Computed values

Task: estimate the DFT (r2SCAN) result for YbPtGe (space group Pnma).
Answer: energy of formation -1.10 eV per atom

Q: What does DFT (r2SCAN) give for Ta₃Ag (space group Cmmm)?
A: The energy of formation is 0.12 eV per atom.

Q: What does DFT (r2SCAN) give for Rb₂Co₂NpS₄ (space group C2/m)?
A: The energy of formation is -1.26 eV per atom.

Q: What does r²SCAN+rVV10 give for Rb2NaTl3Cl6 (space group C2/m)?
A: The energy of formation is -1.69 eV per atom.

Q: What does r²SCAN+U give for Rb₃MoF₇ (space group Cm)?
A: The energy of formation is -2.98 eV per atom.

Task: estimate the DFT (r2SCAN) result for Mg₃Ti₂O₇ (space group Cmc2₁).
Answer: energy of formation -3.12 eV per atom

Task: estimate the DFT (r2SCAN) result for FeNi₆Rh (space group P6̄m2).
Answer: energy of formation -0.04 eV per atom

Task: estimate the DFT (r2SCAN) result for ZrIrB₄ (space group Pbam).
Answer: energy of formation -0.55 eV per atom

Q: What does r²SCAN+rVV10 give for Fr₂B₂S₅ (space group Cmcm)?
A: The energy of formation is -0.89 eV per atom.

Q: What does r²SCAN+rVV10 give for ordered BiOI₀.₂₅Cl₀.₇₅ (space group P4mm)?
A: The energy of formation is -1.40 eV per atom.

Task: estimate the DFT (r2SCAN) result for AgScGeS3 (space group Cmcm).
Answer: energy of formation -0.97 eV per atom

Task: estimate the r²SCAN+rVV10 result for Cs₃Nd₂HoTe₆ (space group C2/m).
Answer: energy of formation -1.67 eV per atom

Task: estimate the r²SCAN+rVV10 result for Sb2TeSe5 (space group Cmcm).
Answer: energy of formation -0.06 eV per atom

Q: What does DFT (r2SCAN) give for EuTiSiO5 (space group C2/c)?
A: The energy of formation is -3.31 eV per atom.

Task: estimate the DFT (r2SCAN) result for SrLaPt₂ (space group P4/mmm).
Answer: energy of formation -1.05 eV per atom

Task: estimate the r²SCAN+rVV10 result for CaLaTe₂ (space group P4/mmm).
Answer: energy of formation -1.85 eV per atom